According to DFT-r2SCAN, oxygen vacancy (V_O) in amorphous indium tin oxide with In:Sn = 1:1 (remark: a learned potential made the glass; not checked against measurements; the RPA puts such levels lower in energy; some of its traps are shallow in r2SCAN, and may ionise in a larger cell) has a standard deviation over sites of the transition level (+2/0) of 0.35 eV, a standard deviation over sites of the transition level (+2/0, after any downhill hop at each charge) of 0.18 eV and a standard deviation over sites of the transition level (+2/0, with both charges kept at one site) of 0.26 eV.
According to DFT-r2SCAN, H interstitial in amorphous Sn-Zn-O (Sn:Zn = 2:1) (remark: a learned potential made the glass; not checked against measurements; the RPA puts such levels lower in energy; some of its traps are shallow in r2SCAN, and may ionise in a larger cell) has a standard deviation over sites of the transition level (+1/-1) of 0.34 eV and a standard deviation over sites of the transition level (+1/-1, after any downhill hop at each charge) of 0.29 eV.